Within harmonic transition-state theory on rev-vdW-DF2, the reaction CH3CH2OH* → CH3CHOH* + H* on Rh(111) precovered with 6.0 Cl per nm² (1.01 nm² cell) (remark: this method missed its lab check on clean surfaces' barriers) is found to have a log10 of the forward rate constant in s⁻¹ (200 °C) of 5.2, a log10 of the forward rate constant in s⁻¹ (300 °C) of 6.4, a log10 of the forward rate constant in s⁻¹ (400 °C) of 7.2 and a log10 of the backward rate constant in s⁻¹ (300 °C, per site at unit coverages) of 8.9.

Ga (Cmcm) (r2SCAN structure, axes a < c < b) was studied in r²SCAN (remark: the lattice has imaginary phonons at 295 K in one or more functionals), where its mean Fermi velocity equals 16.6 ×10⁵ m/s.

An O atom (neighbours Zn at 1.86 Å (which has 4 O), Zn at 1.90 Å (5 O), Zn at 1.92 Å (4 O)) in amorphous In-Ga-Zn oxide (In:Ga:Zn = 1:3:6) (defect-free, quenched sample 1, 1 eV broadening, energy scale calibrated to ZnO's measured peak) was studied in r2SCAN with half a core hole (remark: not checked against measurements; a learned potential made the glass), where its peak cross-section of the O K-edge absorption (1st of 3 peaks) equals 1.07 Mb, its peak cross-section of the O K-edge absorption (2nd of 3 peaks) equals 0.87 Mb and its peak cross-section of the O K-edge absorption (3rd of 3 peaks) equals 0.60 Mb.

Within PBEsol on rescaled r2SCAN geometries, an isolated 0.63 nm thick (110) slab of AlRh (Pm-3m) (3 atomic layers, with 8 O atoms/nm² adsorbed in an ordered layer on the top face, 300 K, current along [1-10]) (remark: not checked against measurements) is found to have a ballistic conductance per width (Fermi level shifted by -0.2 eV) of 3.72 G₀/nm, a ballistic conductance per width (Fermi level shifted by -0.1 eV) of 3.19 G₀/nm, a ballistic conductance per width (Fermi level shifted by +0.1 eV) of 3.09 G₀/nm and a ballistic conductance per width (Fermi level shifted by +0.2 eV) of 3.19 G₀/nm.

Within rev-vdW-DF2//r2SCAN+rVV10, AsH3 on Si(111) terminated by one H atom per surface Si atom (coverage 0.87 per nm², intact) (remark: not checked against measurements) is found to have an adsorption energy (negative if bound) of -0.14 eV.

An O atom (bonded to 1 In and 3 Zn at 1.93 to 2.19 Å) in amorphous InGaZnO4 of low density (4.75 g/cm³) (defect-free, quenched sample 3) was studied in LAK on r2SCAN geometries (remark: such values missed their lab check; a learned potential made the glass), where its quadrupole coupling C_Q of ¹⁷O equals -2.40 MHz.

Ti(CH3CH(CH3)O)2(NH) adsorbed on N/Ti-terminated TiN(100) was studied in RPBE//rev-vdW-DF2 (remark: the same calculation in rev-vdW-DF2 missed its lab check), where its formation energy (against Ti(s), CH4(g), H2O(g), NH3(g) and H2(g)) equals 2.73 eV.

Within a collision-limit estimate on PBE0-D3(BJ), the gas-phase reaction Si(NMe2)3(hmds) → Si(NMe2)3 + hmds (hmds: bis(trimethylsilyl)amido) (remark: not checked against measurements) is found to have a log10 of an upper bound on the high-pressure rate constant in s⁻¹ (200 °C) of -26.7, a log10 of an upper bound on the high-pressure rate constant in s⁻¹ (300 °C) of -18.0 and a log10 of an upper bound on the high-pressure rate constant in s⁻¹ (400 °C) of -12.0.

Reacted GaEt3 (split into C2H5Ga (on Ir and O), C2H5 (on O) and C2H5 (on Ir)) on Ir(111)-(2×2) with 0.25 ML of O in fcc sites (coverage 0.98 per nm²) was studied in r2SCAN on r2SCAN+rVV10 geometries (remark: other products may be lower), where its work function with the adsorbate equals 4.67 eV.

Within r²SCAN, a Ga atom (bonded to 4 O at 1.82 to 1.92 Å) in amorphous In-Ga-Zn oxide (In:Ga:Zn = 2:1:2) (defect-free, quenched sample 1) (remark: such values missed their lab check; a learned potential made the glass) is found to have a quadrupole coupling C_Q of ⁷¹Ga of 16.7 MHz and a field-gradient asymmetry η of 0.68.

The band of the rock of CH3 bonded to Si (the lower in wavenumber of 2 such; 2 modes per cell) on amorphous SiO2 with 4.1 Si-CH3 per nm² (1.5 nm² cell) was studied in PBEsol (remark: not checked against measurements; one small patch, and a learned potential made the glass; rough, from few k-points), where its infrared intensity (per cell, summed over both in-plane directions) equals 37 km/mol.

A vacancy of Hf next to interstitial H in HfSiO4 (I41/amd) (charge 0, spin 1/2, about C1 symmetry, nucleus: O with 1 Si at 1.61 Å and 2 Hf at 2.13 to 2.27 Å, 2.73 Å from the atom with the most spin) was studied in HSE06 (remark: this charge is never the stable one; the sign means little, as η is near 1), where its quadrupole coupling eQVzz/h of ¹⁷O equals -2.77 MHz and its field-gradient asymmetry η equals 0.93.

P-substituted 4H-SiC (P63mc, 2.08% of C atoms replaced, dopant density 1.0×10²¹ cm⁻³) (periodic array of neutral dopants, site beside 4 Si (hexagonal), at the undoped r2SCAN lattice, site symmetry 3m, no spin-orbit coupling) was studied in TASK on r2SCAN geometries (remark: the same calculation in HSE06 missed its lab check; another form is close in energy, and other methods may prefer it), where its optical effective mass along c (undoped host with as many electrons in rigid bands) equals 0.554 m_e and its optical effective mass perpendicular to c (undoped host with as many electrons in rigid bands) equals 0.371 m_e.

Within ωB97M-V/SMD//B3LYP-D4 with no outer waters, the aqueous conversion of [Ti(C7H4O3)(OH)2(H2O)2] (distorted octahedral, singlet, ligand bound by 1 carboxyl O and 1 phenolic O) to [Ti(C7H4O3)(OH)2(H2O)] (trigonal bipyramidal, singlet, ligand bound by 1 carboxyl O and 1 phenolic O) (balanced by liquid water; ligand, in any protonation state: salicylate) (remark: not checked against measurements) is found to have a standard Gibbs energy change at 25 °C of 1.9 kJ/mol.

polar orthorhombic HfO2 (space group 29) with a cation-site Sn fraction of 6.25% (stress-free, one quasi-random Hf30Sn2O64 cell, single domain, axis 1 the long one and 3 along the polarization as counted from fluorite) was studied in r²SCAN (remark: not checked against measurements), where its elastic constant C44 equals 96 GPa, its elastic constant C55 equals 85 GPa and its elastic constant C66 equals 132 GPa.

Within r2SCAN+rVV10 on r2SCAN geometries, Ga_i in amorphous Si4O5N2 (charge +1, Fermi level at mid-gap, mean over cells' lowest sites) (remark: not checked against measurements; a learned potential made the glass) is found to have a solution energy (against bulk Ga) of 0.74 eV and a solution energy (against a free Ga atom) of -2.29 eV.

Within transition-state theory on rev-vdW-DF2//r2SCAN+rVV10, the reaction GaMe3 → GaMe2* + Me* (GaMe3 = trimethylgallium) on a-Al2O3 (7.2 OH/nm²) (1.11 nm² cell, gas at 10 Pa) (remark: this method missed its lab check on sticking probabilities; includes a surface proton's move; one patch of a glass that a learned potential made; other bonds change too; the slab has a lower form; with estimated vibrations) is found to have a log10 of the rate constant of the reaction from the adsorbed state in s⁻¹ (250 °C) of -1.6.

Methoxo(methyl)bis(methylcyclopentadienyl)hafnium adsorbed on a full inhibitor layer of bis(dimethylamino)dimethylsilane (bound by SiMe2(NMe2)2 → SiC6H17N2* + ½ H2; 1.9 per nm²) on bare Ru(0001) (1.57 nm² cell) was studied in transition-state theory on rev-vdW-DF2//r2SCAN+rVV10 (remark: not checked against measurements; with estimated vibrations), where its log10 of the rate constant of molecular desorption in s⁻¹ (150 °C) equals 11.7.

gaseous InHI (name: hydridoiodoindium) was studied in binary-encounter-Bethe (BEB) theory on Hartree-Fock orbitals with an ωB97M-V threshold (remark: not checked against measurements), where its total electron-impact ionization cross section at 8 eV equals 0.00998 Å², its total electron-impact ionization cross section at 10 eV equals 0.356 Å², its total electron-impact ionization cross section at 12 eV equals 1.58 Å², its total electron-impact ionization cross section at 15 eV equals 3.51 Å², its total electron-impact ionization cross section at 20 eV equals 6.00 Å² and its total electron-impact ionization cross section at 30 eV equals 8.53 Å².

Within a collision-limit estimate on PBE0-D3(BJ), the gas-phase reaction InMe2I → InMe2 + I (remark: not checked against measurements) is found to have a log10 of an upper bound on the high-pressure rate constant in s⁻¹ (200 °C) of -17.1, a log10 of an upper bound on the high-pressure rate constant in s⁻¹ (300 °C) of -11.2 and a log10 of an upper bound on the high-pressure rate constant in s⁻¹ (400 °C) of -7.1.

An O atom (bonded to H and C; donating an H bond to O) of intact adsorbed CF3COOH on O-covered Mo(110) (0.50 ML, threefold sites, 2×1) (coverage 0.89 per nm²) was studied in r2SCAN ΔSCF on r2SCAN+rVV10 geometries (remark: not checked against measurements; at best metastable, as a reacted form is lower), where its core-level O 1s binding-energy shift (relative to O bonded to H and C in gaseous CF3COOH, after adding the adsorbate-free surface's work function) equals -3.11 eV, its initial-state part of the O 1s shift (relative to O bonded to H and C in gaseous CF3COOH, after adding the adsorbate-free surface's work function) equals 0.44 eV and its final-state (screening) part of the O 1s shift (relative to O bonded to H and C in gaseous CF3COOH, after adding the adsorbate-free surface's work function) equals -3.55 eV.

A C atom (in C4H10Al; bonded to 2 H, C and Al; one of 2 alike) of the adsorbed product of the step O-H* + AlEt3 → O-AlEt2* + C2H6 on a-HfO2 (6.7 OH/nm²) (coverage 0.84 per nm²) was studied in r2SCAN+rVV10 (remark: one small patch, and a learned potential made the glass; the product may have lower forms), where its bond length C-H equals 1.10 Å, its bond length C-C equals 1.54 Å, its bond length C-Al equals 1.96 Å and its height above the adsorbate-free surface's top heavy atom equals 2.0 Å.

the surface reaction C2H6* → C2H5* + H* on the Al-terminated γ-TiAl(110) surface was studied in RPBE//rev-vdW-DF2, where its activation barrier from the adsorbed reactant equals 1.77 eV and its energy of the transition state relative to the gas-phase reactant equals 1.84 eV.

the gas-phase reaction Hf(CH3O)3Cp + HOSiH2OSiH2OH → Hf(OSiH2OSiH2OH)(CH3O)3 + CpH (path: direct proton transfer from the second OH; second reactant: a molecular model of a pair of neighbouring silanols; surface modeled: silica) was studied in transition-state theory with Eckart tunneling on ωB97M-V//ωB97X-D3(BJ) (remark: not checked against measurements), where its log10 of the reaction probability per collision (100 °C, high-pressure limit) equals -7.5, its log10 of the reaction probability per collision (200 °C, high-pressure limit) equals -7.7, its log10 of the reaction probability per collision (300 °C, high-pressure limit) equals -7.7 and its log10 of the reaction probability per collision (400 °C, high-pressure limit) equals -7.8.